* rhombohedral Sb2Te3 [R-3m, No. 166], neutral vacancy on the Sb sublattice (V_{Sb}), 35-atom cell: PBE+D3(BJ) (remark: doubtful) net magnetic moment of the simulation cell (spin only) 0.012 μ_B, largest atomic spin magnetic moment 0.001 μ_B
* orthorhombic perovskite TiBaO3, substitutional P impurity at the O site (P_{O}) (next to 2 Ti), 1 in 18: PBEsol net magnetic moment of the simulation cell (spin only) 1 μ_B, largest atomic spin magnetic moment 0.321 μ_B